In2Sb2S3Se3 (R3m); r2SCAN+D3(BJ) (remark: without LO-TO splitting); maximum zone-center phonon frequency (no LO-TO splitting): 278 1/cm
ordered Zr0.5Ti0.5NbN2 (Pmm2); DFT (r2SCAN); ρ: 7.372 g/cm³; average nearest-neighbor distance ⟨d_NN⟩: 2.189 angstrom; unit cell dimension a: 3.011 angstrom; lattice parameter b: 5.440 angstrom; unit cell dimension c: 5.239 angstrom; Ti-site bond length averaged over the 6 nearest neighbours: 2.194 angstrom